Computed values

a shorted capacitor of tetragonal (P4mm) BaTiO3 (001) on SrO-ended SrRuO3(001) and under SrO-ended SrMoO3(001), 17 cation planes thick, ending in TiO2, cubic perovskite SrRuO3 and cubic perovskite SrMoO3 strained to fit the film, abrupt single-domain model, polarized away from the top interface, reached by spontaneous reversal from the opposite polarity, planes counted from the interface that the polarization points away from by r2SCAN+rVV10 (remark: not checked against measurements) → LDOS at EF (cation plane 7) 1.7e-05 per eV per cation, LDOS at EF (cation plane 8) 2e-07 per eV per cation, LDOS at EF (cation plane 9) 3.8e-06 per eV per cation, LDOS at EF (cation plane 10) 1.4e-07 per eV per cation, LDOS at EF (cation plane 11) 2.5e-05 per eV per cation, LDOS at EF (cation plane 12) 1.7e-06 per eV per cation
gas-phase ion-pair formation e⁻ + Si(NMe2)(OMe) → Si(OMe)⁻ + NMe2⁺ (rearranged) + e⁻ by B2GP-PLYP-D3(BJ)//ωB97X-D3(BJ) (remark: not checked against measurements) → thermodynamic threshold energy at 0 K 9.30 eV
protonolysis reaction Ti(NH2)Cl3(g) + NH3(g) → Ti(NH2)2Cl2(g) + HCl(g) by ωB97M-V//ωB97X-D3(BJ) (remark: this method missed its lab check on transition metals' reaction enthalpies) → heat of reaction ΔH at 298 K 62.5 kJ/mol, Gibbs free energy of the products relative to the reactants at 100 °C and 1 bar 67.6 kJ/mol, Gibbs free energy of the products relative to the reactants at 200 °C and 1 bar 68.3 kJ/mol, Gibbs free energy of the products relative to the reactants at 300 °C and 1 bar 68.7 kJ/mol, Gibbs free energy of the products relative to the reactants at 400 °C and 1 bar 68.8 kJ/mol
amorphous Ta2O5 surface with OH at an areal density of 4.7 nm⁻², C atom (in C5H16NSi, which has no bond to the surface; bonded to 3 H and Si; one of 3 alike) of reacted SiMe3(NMe2) (turned into C5H16NSi (with H from the slab, with no bond to the surface)), at a coverage of 0.79/nm² by HSE06 ΔSCF on r2SCAN+rVV10 geometries (remark: its lab check passed, but had no case like this; one small patch, and a learned potential made the glass; the surface is metastable, as it has a lower form; other products may be lower) → C 1s binding energy (referenced to the vacuum level of the adsorbate-free surface, calibrated to one measured line) 289.83 eV
Cl substituting for Si at the coincidence interface of B20 CoSi(001) with two sheets of graphene, one solute per 0.77 nm² of interface, 4:15 surface-cell match, rotation angle 15°, graphene under 0.8% and -3% in-plane strain by RPBE+D4 (remark: not checked against measurements; an idealized interface, with no sites tried inside the graphene; the interface was relaxed in a higher electronic state; the solute relaxes over 1 Å off that site) → E_seg at the most stable segregation site, relative to a substitutional site in bulk CoSi (negative if bound) -4.35 eV
C [Fd-3m], Mo on C's site, charge +1, spin 1/2, about C2v symmetry, nucleus: C with 3 C at 1.50 to 1.54 Å and 1 Mo at 1.86 Å, 1.86 Å from the atom with the most spin, mean of 2 alike by DFT-HSE06 → smallest-magnitude principal value of the ¹³C hyperfine tensor -12.6 MHz, ¹³C hyperfine principal value A2 (intermediate in magnitude) -12.8 MHz, A(¹³C) principal value (largest in magnitude) -15.6 MHz, core-polarization contribution to the ¹³C isotropic hyperfine coupling constant 2.62 MHz
gas-phase dissociative electron attachment e⁻ + Zr(NMe2)3(SMe) → Zr(NMe2)3 + SMe⁻ by PBE0-D3(BJ)//ωB97X-D3(BJ) (remark: not checked against measurements) → thermodynamic threshold energy at 0 K 2.08 eV
excess carbon atom in a-W2C, averaged over the simulated samples by r2SCAN on a learned potential's geometries (remark: a learned potential made the glass; too high, as those sites weren't relaxed in DFT) → median ΔE of the other sites relative to the lowest-energy site 2.27 eV
splitting of CH2CH2NCH2* into C2H4* and CH2N* on the Ni2Al3(10-11) surface with aluminum as the outermost layer by harmonic transition-state theory on r2SCAN+rVV10//rev-vdW-DF2 (remark: the same calculation in rev-vdW-DF2 missed its lab check on barriers) → decadic logarithm of the forward rate coefficient in s⁻¹ at 200 °C 3.5, decadic logarithm of the forward rate coefficient in s⁻¹ at 300 °C 5.4, decadic logarithm of the forward rate coefficient in s⁻¹ at 400 °C 6.7, log10 of the backward rate constant in site⁻¹ s⁻¹ at 300 °C and unit coverages -3.7
bare Ru(0001), surface Ru atom (bonded to 9 Ru, and to Ni of the adsorbate; level with the adsorbate-free surface's top heavy atom; one of 2 alike) beside intact adsorbed NiCp2, coverage 0.99 per nm² by RPBE ΔSCF on r2SCAN+rVV10 geometries (remark: its lab check passed, but had no case like this; partly dissociated, with a bond stretched by over 18%) → Ru 3d5/2 core-level binding energy (CLBE, Fermi-level reference, aligned to one measured peak) 279.70 eV, Ru 3d5/2 binding energy shift relative to the substrate peak -0.29 eV
zinc-blende indium phosphide, In on the P site (In_P), charge 0, spin 1, about C3v symmetry, nucleus: In with 3 P at 2.56 to 2.57 Å and 1 In at 2.65 Å, 2.65 Å from the atom with the most spin by r2SCAN on HSE06 geometries → Voronoi atomic spin population ρ 0.002 electrons
3C-SiC [F-43m], Rh on Si's site, net spin 0 μB at charge +1 and 1 μB at charge 0 by HISS + one-dimensional multiphonon theory with HSE06 coupling (remark: the carrier changes its orbital on the way; from an extrapolated curve; such values missed their lab check badly, and real capture can be far faster) → electron capture cross section by direct multiphonon emission at 300 K for the defect in charge state +1 9.4e-15 cm²